Task: estimate the r2SCAN result for chlorine at the carbon position (Cl_C) in 4H-SiC (P6₃mc) (4H polytype, charge +1, Cs symmetry, atom: the defect's Cl, with 4 Si as neighbours) (remark: the ground state's spin is unsure).
Answer: highest local vibrational mode (LVM) frequency with only this atom allowed to move 297 cm⁻¹, middle principal Einstein frequency of the atom with the rest of the lattice held fixed 292 cm⁻¹, ν̃_E (softest axis, all other atoms fixed) 264 cm⁻¹ and Einstein frequency along the stiffest axis (all other atoms fixed, 96-site supercell, single k-point) 294 cm⁻¹